{"compound": "cubic boron nitride", "system": "copper in an interstitial position, defect charge of +1", "method": "HSE06", "remark": "from a small supercell, whose images affect the defect strongly", "on-site spring constant k_min of copper in the most compliant direction [eV/Å²]": 5.2, "intermediate principal value of the onsite force-constant tensor Φ_ii of the copper atom [eV/Å²]": 45.2, "on-site spring constant k_max of copper in the direction of greatest stiffness [eV/Å²]": 45.2}
{"compound": "zinc blende gallium monoarsenide", "space_group": "#216", "system": "copper replacing gallium, defect charge of -2", "method": "HSE06", "on-site IFC of Cu (isotropic) [eV/Å²]": 6.2}
{"compound": "elemental silicon-I", "system": "substitutional copper atom, defect charge of -1", "method": "HSE06", "remark": "rough, as its electronic state depends on the k-points; the force constants are rough", "on-site spring constant k_min of copper in the most compliant direction [eV/Å²]": 5.7, "intermediate principal value of the onsite force-constant tensor Φ_ii of the copper atom [eV/Å²]": 9.8, "on-site spring constant k_max of copper in the direction of greatest stiffness [eV/Å²]": 9.9}
{"compound": "4H-carborundum", "system": "copper in an interstitial position, 4H polytype, charge state +1", "method": "PBEsol", "remark": "from a small supercell, whose images affect the defect strongly", "on-site IFC of Cu (isotropic) [eV/Å²]": 14.9}
{"compound": "cubic aluminum monophosphide", "system": "copper replacing aluminum, defect charge of -2", "method": "PBEsol", "on-site IFC of Cu (isotropic) [eV/Å²]": 6.3}
{"compound": "zinc-blende InP", "space_group": "F-43m", "system": "Cu on In's site, charge -2", "method": "PBEsol", "on-site IFC of Cu (isotropic) [eV/Å²]": 5.7}
{"compound": "β-gallium sesquioxide", "space_group": "#12", "system": "copper in an interstitial position, defect charge of +1", "method": "PBEsol", "on-site spring constant k_min of copper in the most compliant direction [eV/Å²]": 2.0, "intermediate principal value of the onsite force-constant tensor Φ_ii of the copper atom [eV/Å²]": 6.0, "on-site spring constant k_max of copper in the direction of greatest stiffness [eV/Å²]": 36.0}
{"compound": "alpha-Al2O3", "space_group": "R-3c", "system": "Cu on Al's site, charge -2, Cu relaxed off the site", "method": "PBEsol", "on-site spring constant k_min of copper in the most compliant direction [eV/Å²]": 2.6, "intermediate principal value of the onsite force-constant tensor Φ_ii of the copper atom [eV/Å²]": 12.2, "on-site spring constant k_max of copper in the direction of greatest stiffness [eV/Å²]": 12.2}
{"compound": "cubic aluminium antimonide", "system": "copper replacing aluminum, defect charge of -2", "method": "r2SCAN", "on-site IFC of Cu (isotropic) [eV/Å²]": 5.4}
{"compound": "diamond-cubic germanium", "space_group": "#227", "system": "substitutional copper atom, defect charge of -3", "method": "PBEsol", "remark": "from a small supercell, whose images affect the defect strongly; the host's gap nearly or wholly closes in this functional; sensitive to a small gap between the defect's levels", "on-site IFC of Cu (isotropic) [eV/Å²]": 9.7}